Relaxed structures from a DFT study of Re on Ti's site in TiO2 (P42/mnm)

They can include metastable forms, forms that only their symmetry keeps from distorting, and reference structures, such as a clean host or a free molecule. Many lattices were held, and may come from another functional. Learned potentials proposed many of the starting structures, and made any amorphous part.

A supercell with the defect (96 O, 1 Re and 47 Ti atoms, charge +3), relaxed in r2SCAN:
144
Lattice="0 9.1924 8.8595 9.1924 0 -8.8595 0 9.1924 -8.8595" pbc="T T T"
O 7.794 7.788 -14.763
O 5.492 8.293 -13.284
O 8.291 10.092 -13.292
O 7.799 7.794 -11.817
Ti 4.579 9.19 -11.82
Ti 9.181 9.201 -11.84
O 5.998 10.599 -11.805
O 7.787 12.388 -11.804
Ti 6.886 11.5 -10.458
O 8.295 5.493 -10.338
Ti 6.901 6.908 -10.335
O 5.502 8.31 -10.329
O 3.717 10.099 -10.323
O 8.275 10.116 -10.317
O 5.505 12.882 -10.308
O 8.289 14.671 -10.323
O 7.797 3.19 -8.86
O 6 6.001 -8.861
O 3.192 7.78 -8.861
O 7.799 7.809 -8.856
Ti 4.525 9.113 -8.864
O 5.99 15.176 -8.854
O 7.796 16.982 -8.86
Ti 4.624 4.608 -8.849
O 6.006 10.6 -8.755
O 3.207 12.396 -8.849
O 7.784 12.384 -8.755
O 8.298 0.892 -7.383
Ti 6.915 2.277 -7.384
O 5.507 3.698 -7.383
O 3.701 5.503 -7.383
O 8.298 5.494 -7.383
Ti 2.312 6.881 -7.382
Ti 6.917 6.915 -7.383
O 0.911 8.28 -7.383
O 5.491 8.294 -7.382
O 3.692 10.077 -7.383
O 8.252 10.144 -7.384
Ti 2.296 11.469 -7.382
Re 6.86 11.527 -7.384
O 5.536 12.846 -7.383
O 8.307 14.69 -7.383
Ti 6.891 16.054 -7.384
O 6.006 10.6 -6.011
O 7.784 12.384 -6.011
O 6.003 1.396 -5.907
O 3.205 3.205 -5.904
O 7.798 3.19 -5.906
Ti 4.628 4.61 -5.919
O 1.415 6.001 -5.903
O 6.001 6.002 -5.904
O 3.191 7.781 -5.903
O 7.801 7.81 -5.91
Ti 4.525 9.113 -5.901
Ti 0.001 9.154 -5.912
O 1.399 10.587 -5.903
O 3.204 12.395 -5.915
O 5.987 15.173 -5.913
Ti 4.504 13.846 -5.849
Ti 6.907 2.284 -4.494
O 5.502 12.88 -4.458
O 3.707 0.902 -4.429
Ti 2.318 2.318 -4.428
O 5.51 3.694 -4.434
O 3.706 5.498 -4.425
O 8.296 5.494 -4.428
Ti 2.317 6.877 -4.376
Ti 6.907 6.915 -4.432
O 0.901 8.291 -4.423
O 5.503 8.312 -4.437
O 3.714 10.097 -4.442
O 8.277 10.119 -4.45
Ti 2.281 11.483 -4.429
O 0.896 12.891 -4.424
O 3.688 14.693 -4.413
O 8.287 14.668 -4.443
Ti 6.882 16.077 -4.43
Ti 6.886 11.501 -4.31
O 3.206 3.203 -2.953
Ti 4.641 4.586 -2.984
O 1.397 6.001 -2.951
O 5.998 5.995 -2.955
O 1.4 10.588 -2.953
O 5.999 10.599 -2.963
O 3.202 12.392 -2.954
O 7.786 12.389 -2.962
Ti 0 13.807 -2.961
O 1.396 15.195 -2.955
O 5.995 15.183 -2.95
O 3.192 16.99 -2.956
Ti 0.001 4.613 -2.946
O 3.192 7.798 -2.95
O 7.802 7.798 -2.949
Ti 4.578 9.191 -2.946
Ti 4.624 13.762 -2.923
Ti 2.301 2.308 -1.475
O 0.898 3.701 -1.481
O 3.692 5.504 -1.493
Ti 2.271 6.919 -1.452
Ti 6.899 6.905 -1.476
O 0.892 8.305 -1.475
O 5.494 8.296 -1.482
O 3.704 10.094 -1.478
O 8.292 10.096 -1.475
Ti 2.309 11.506 -1.477
O 0.886 12.886 -1.469
O 5.507 12.883 -1.472
O 3.703 14.688 -1.482
Ti 2.315 16.071 -1.53
O 0.903 17.486 -1.482
Ti 6.905 11.477 -1.413
Ti 4.517 4.664 -0.059
O 1.401 1.397 -0.005
Ti 0.009 4.598 0.006
O 1.399 6.005 -0.001
O 3.188 7.795 -0.001
Ti 0.024 9.209 -0.033
Ti 4.594 9.179 0.006
O 1.395 10.595 0.006
O 6.003 10.589 0
O 3.203 12.396 -0.003
Ti 0.083 13.858 -0.006
O 1.415 15.194 -0.002
Ti 0.013 18.361 0.007
O 0.896 3.699 1.477
O 3.698 5.495 1.476
Ti 2.266 6.926 1.477
O 0.886 8.314 1.477
O 5.491 8.29 1.476
O 3.707 10.092 1.477
Ti 2.32 11.503 1.477
O 0.906 12.899 1.476
Ti 0.009 4.598 2.947
Ti 4.596 9.177 2.946
O 1.397 10.596 2.948
O 1.398 6.005 2.955
O 3.189 7.795 2.956
Ti 0.028 9.213 2.986
Ti 0.084 13.857 2.959
Ti 2.27 6.921 4.407
O 0.894 8.308 4.429
O 0.887 12.887 4.423
Ti 0.005 9.218 5.935
O 1.404 10.591 5.908
